DFT results

We ran PBE0-D3(BJ) on gaseous WCl4(OiPr)2 and found that its shortest W-Cl distance (centre to ligand) is 2.296 Å, its longest W-Cl distance (centre to ligand) is 2.360 Å, its W-O distance (centre to ligand) is 1.819 Å, its intrinsic atomic orbital charge on the central W is 1.59 e and its Bader charge on the central W is 2.83 e. We ran ωB97X-D3(BJ) on gaseous WCl5(OH2)⁺ (singlet, cation of: aquapentachlorotungsten) (remark: a structure keeps a stray imaginary mode) and found that its shortest W-Cl distance (center to ligand) is 2.170 Å, its longest W-Cl distance (center to ligand) is 2.241 Å, its W-O distance is 2.260 Å, its smallest Cl-W-Cl angle is 89 degrees, its largest Cl-W-Cl angle is 169 degrees and its smallest Cl-W-O angle is 79 degrees.